tetragonal CuInGa5 [P4/mmm] by r2SCAN meta-GGA => ratio of absorption cross-section to particle volume for a small sphere suspended in water at wavelengths of 400 to 700 nm 3.9 μm²/μm³, ratio of absorption cross-section to particle volume for a small sphere suspended in water at wavelengths of 700 to 1350 nm 1.1 μm²/μm³
ScPt2Sn [Fm-3m] by r2SCAN meta-GGA => ratio of absorption cross-section to particle volume for a small sphere suspended in water at wavelengths of 400 to 700 nm 25 μm²/μm³, ratio of absorption cross-section to particle volume for a small sphere suspended in water at wavelengths of 700 to 1350 nm 3.9 μm²/μm³
orthorhombic Ni5Pt [Cmmm] by r2SCAN meta-GGA => ratio of absorption cross-section to particle volume for a small sphere suspended in water at wavelengths of 400 to 700 nm 13 μm²/μm³, ratio of absorption cross-section to particle volume for a small sphere suspended in water at wavelengths of 700 to 1350 nm 3.3 μm²/μm³
tetragonal Ca2Ag4InAl3 [P-4m2] by r2SCAN meta-GGA => ratio of absorption cross-section to particle volume for a small sphere suspended in water at wavelengths of 400 to 700 nm 30 μm²/μm³, ratio of absorption cross-section to particle volume for a small sphere suspended in water at wavelengths of 700 to 1350 nm 4.0 μm²/μm³
Nb4Al2C [Fd-3m] by r2SCAN meta-GGA => ratio of absorption cross-section to particle volume for a small sphere suspended in water at wavelengths of 400 to 700 nm 14 μm²/μm³, ratio of absorption cross-section to particle volume for a small sphere suspended in water at wavelengths of 700 to 1350 nm 4.1 μm²/μm³
orthorhombic Ca3Ga3Si2 [Cmcm] by r2SCAN meta-GGA => ratio of absorption cross-section to particle volume for a small sphere suspended in water at wavelengths of 400 to 700 nm 13 μm²/μm³, ratio of absorption cross-section to particle volume for a small sphere suspended in water at wavelengths of 700 to 1350 nm 6.0 μm²/μm³
Ca4AgGa [P4/mmm] by r2SCAN meta-GGA => ratio of absorption cross-section to particle volume for a small sphere suspended in water at wavelengths of 400 to 700 nm 56 μm²/μm³, ratio of absorption cross-section to particle volume for a small sphere suspended in water at wavelengths of 700 to 1350 nm 5.0 μm²/μm³
hexagonal Y4SiN3 [P6_3/mmc] by r2SCAN meta-GGA => ratio of absorption cross-section to particle volume for a small sphere suspended in water at wavelengths of 400 to 700 nm 26 μm²/μm³, ratio of absorption cross-section to particle volume for a small sphere suspended in water at wavelengths of 700 to 1350 nm 8.9 μm²/μm³
tetragonal TaAl3 [I4/mmm] by r2SCAN meta-GGA => ratio of absorption cross-section to particle volume for a small sphere suspended in water at wavelengths of 400 to 700 nm 11 μm²/μm³, ratio of absorption cross-section to particle volume for a small sphere suspended in water at wavelengths of 700 to 1350 nm 4.5 μm²/μm³
hexagonal Sc2MnZn3 [P6_3/mmc] by r2SCAN meta-GGA => ratio of absorption cross-section to particle volume for a small sphere suspended in water at wavelengths of 400 to 700 nm 23 μm²/μm³, ratio of absorption cross-section to particle volume for a small sphere suspended in water at wavelengths of 700 to 1350 nm 5.5 μm²/μm³
Mg2IrPd [Fm-3m] by r2SCAN meta-GGA => ratio of absorption cross-section to particle volume for a small sphere suspended in water at wavelengths of 400 to 700 nm 22 μm²/μm³, ratio of absorption cross-section to particle volume for a small sphere suspended in water at wavelengths of 700 to 1350 nm 4.5 μm²/μm³
tetragonal Ni2RhInB [P4/mmm] by r2SCAN meta-GGA => ratio of absorption cross-section to particle volume for a small sphere suspended in water at wavelengths of 400 to 700 nm 22 μm²/μm³, ratio of absorption cross-section to particle volume for a small sphere suspended in water at wavelengths of 700 to 1350 nm 5.5 μm²/μm³
tetragonal HfNiPtCu [I-4m2] by r2SCAN meta-GGA => ratio of absorption cross-section to particle volume for a small sphere suspended in water at wavelengths of 400 to 700 nm 11 μm²/μm³, ratio of absorption cross-section to particle volume for a small sphere suspended in water at wavelengths of 700 to 1350 nm 3.9 μm²/μm³
PdIn4 [P4/mmm] by r2SCAN meta-GGA => ratio of absorption cross-section to particle volume for a small sphere suspended in water at wavelengths of 400 to 700 nm 12 μm²/μm³, ratio of absorption cross-section to particle volume for a small sphere suspended in water at wavelengths of 700 to 1350 nm 3.0 μm²/μm³
orthorhombic Sc2Ni2Zn [Immm] by r2SCAN meta-GGA => ratio of absorption cross-section to particle volume for a small sphere suspended in water at wavelengths of 400 to 700 nm 16 μm²/μm³, ratio of absorption cross-section to particle volume for a small sphere suspended in water at wavelengths of 700 to 1350 nm 5.9 μm²/μm³
rhombohedral Bi2AsSe [R-3m] by r2SCAN+rVV10 => ratio of absorption cross-section to particle volume for a small sphere suspended in water at wavelengths of 400 to 700 nm 5.6 μm²/μm³, ratio of absorption cross-section to particle volume for a small sphere suspended in water at wavelengths of 700 to 1350 nm 2.3 μm²/μm³
Hf10AuSn7 [P-31m] by r2SCAN meta-GGA => ratio of absorption cross-section to particle volume for a small sphere suspended in water at wavelengths of 400 to 700 nm 14 μm²/μm³, ratio of absorption cross-section to particle volume for a small sphere suspended in water at wavelengths of 700 to 1350 nm 5.5 μm²/μm³
orthorhombic In5Sn2Bi [Pbam] by r2SCAN meta-GGA => ratio of absorption cross-section to particle volume for a small sphere suspended in water at wavelengths of 400 to 700 nm 8.0 μm²/μm³, ratio of absorption cross-section to particle volume for a small sphere suspended in water at wavelengths of 700 to 1350 nm 2.2 μm²/μm³
Ru2NbSn [I4/mmm] by r2SCAN meta-GGA => ratio of absorption cross-section to particle volume for a small sphere suspended in water at wavelengths of 400 to 700 nm 5.6 μm²/μm³, ratio of absorption cross-section to particle volume for a small sphere suspended in water at wavelengths of 700 to 1350 nm 3.2 μm²/μm³
orthorhombic ordered NiSn0.5Ge0.5 [Pbcm] by r2SCAN meta-GGA => ratio of absorption cross-section to particle volume for a small sphere suspended in water at wavelengths of 400 to 700 nm 16 μm²/μm³, ratio of absorption cross-section to particle volume for a small sphere suspended in water at wavelengths of 700 to 1350 nm 5.7 μm²/μm³
tetragonal La2RuSe [P4mm] by r2SCAN+rVV10 => ratio of absorption cross-section to particle volume for a small sphere suspended in water at wavelengths of 400 to 700 nm 18 μm²/μm³, ratio of absorption cross-section to particle volume for a small sphere suspended in water at wavelengths of 700 to 1350 nm 5.9 μm²/μm³
orthorhombic ordered LaSe0.25S0.75 [Cmmm] by r2SCAN+rVV10 => ratio of absorption cross-section to particle volume for a small sphere suspended in water at wavelengths of 400 to 700 nm 44 μm²/μm³, ratio of absorption cross-section to particle volume for a small sphere suspended in water at wavelengths of 700 to 1350 nm 11 μm²/μm³
tetragonal Ca2Zn3Ga4Sn [P-4m2] by r2SCAN meta-GGA => ratio of absorption cross-section to particle volume for a small sphere suspended in water at wavelengths of 400 to 700 nm 9.5 μm²/μm³, ratio of absorption cross-section to particle volume for a small sphere suspended in water at wavelengths of 700 to 1350 nm 5.1 μm²/μm³
NbV2Ru [Fm-3m] by r2SCAN meta-GGA => ratio of absorption cross-section to particle volume for a small sphere suspended in water at wavelengths of 400 to 700 nm 8.5 μm²/μm³, ratio of absorption cross-section to particle volume for a small sphere suspended in water at wavelengths of 700 to 1350 nm 2.8 μm²/μm³